According to r²SCAN ΔSCF on r²SCAN+rVV10 geometries, a Mg atom (bonded to 2 C, and to 3 O of the surface) of intact adsorbed Mg(EtCp)2 on (0001)-oriented α-Al₂O₃ with its surface hydroxylated to 15.3 bridging OH per nm² (surface coverage 0.73 nm⁻²) (remark: its lab check passed, but had no case like this; partly dissociated, with a bond stretched by over 18%; its calibration, in a metal, may not carry over) has a core-level Mg 2p3/2 binding energy (from the vacuum level of the adsorbate-free surface, calibrated to one measured line) of 53.81 eV.

According to r²SCAN ΔSCF on r²SCAN+rVV10 geometries, a Mg atom (bonded to 3 C, and to 3 O of the surface) of intact adsorbed MgCp2 on pristine monoclinic HfO₂(1̄11) (surface coverage 0.76 nm⁻²) (remark: its lab check passed, but had no case like this; partly dissociated, with a bond stretched by over 18%; its calibration, in a metal, may not carry over) has a core-level Mg 2p3/2 binding energy (from the vacuum level of the adsorbate-free surface, calibrated to one measured line) of 55.43 eV.

According to PBEsol ΔSCF on r²SCAN+rVV10 geometries, a surface Mg atom (bonded to 5 O, and to O of the adsorbate; 0.1 Å above the adsorbate-free surface's top heavy atom) beside intact adsorbed AlMe2(OiPr) on pristine MgO (100) facet (surface coverage 0.71 nm⁻²) (remark: its lab check passed, but had no case like this; its calibration, in a metal, may not carry over) has a core-level Mg 2p3/2 binding energy (from the vacuum level of the adsorbate-free surface, calibrated to one measured line) of 53.39 eV.